Calculated properties

According to DFT (r2SCAN), La2TiS5 (lanthanum titanium sulfide) (Pnma) has a rms displacement along one axis at 0 K (La) of 0.035 Å, a rms displacement along one axis at 0 K (Ti) of 0.045 Å and a rms displacement along one axis at 0 K (S) of 0.051 Å.

At the DFT (r2SCAN) level, Zr3GeO8 (I-42m) (remark: signs depend on the cell's orientation) shows a second-harmonic coefficient (d14) of 3.84 pm/V.